r²SCAN gives rhombohedral NbTaAg₂O₆ in R3 an electron effective mass m* of 0.77 m_0.

HSE06 predicts that FeNiAl2 in P4/mmm (remark: without LO-TO splitting) has a top zone-centre optical mode of 432 cm-1.

SevenNet-l3i5 (machine-learned potential) gives orthorhombic Sn₂PbBaO₆ in Pmm2 (remark: without LO-TO splitting) a top zone-centre optical mode of 633 cm-1.

r2SCAN+D3(BJ) gives rhombohedral MoVS₂Se₂ in R3m a cell volume per atom of 19 Å³ per atom.

HISS predicts that monoclinic MoRePAs₃ in Cm has a cell volume per atom of 16 Å³ per atom.

r²SCAN predicts that monoclinic Sn₃SSeTe in C2/m (ordered C2 structure with 57% unlike-atom pairs) (remark: doubtful: the cell's symmetry or starting geometry may have kept it from a lower structure) has a theoretical density of 5.864 g/cm^3, a mean nearest-neighbour distance of 2.903 angstrom, a lattice parameter a of 7.440 angstrom, a cell parameter along the b axis of 12.90 angstrom, a unit-cell parameter c of 7.462 angstrom and a conventional-cell β of 109.9 deg.

vdW-DF-cx predicts that tetragonal Ir₂TiSc in P4/mmm has a density of states within about 0.2 eV of the Fermi energy of 0.561 states/eV per atom and a ⟨v_F⟩ of 4.285 10⁵ m/s.

PBEsol predicts that monoclinic Hf₃Fe₂Si₄ in C2/m has a density of states within about 0.2 eV of the Fermi energy of 0.491 states/eV per atom.

PET-OMat-S+D3(BJ) (machine-learned potential) gives monoclinic ordered Hf₀.₈Zr₀.₂S₂ in C2/m a cell volume per atom of 22 Å³ per atom.

LDA gives rhombohedral CuNa₄P₂ in R3̄m (remark: doubtful: it includes the strain energy of another functional's geometry) a ΔH_f of -0.3 eV/atom.

r²SCAN predicts that monoclinic Sn₄Cu₂La₃ in C2/m (+2% (100) biaxial strain) has a density of states within about 0.2 eV of the Fermi energy of 0.419 states/eV per atom, a strain energy per atom of 9.833 meV atom⁻¹ and an average in-plane stress (tensile positive) of 2.825 GPa.

PBEsol predicts that BaPt3Cu2 in P6/mmm (-2.4% uniaxial strain along [0001]) has a calculated energy band gap of 0.0 eV.